crystal & symmetry & case & theory & Fermi contact hyperfine field at Fe [T] \\
\hline
Ca2Fe3O8 & #5 & element: Fe & r²SCAN, contact part & 27.0 \\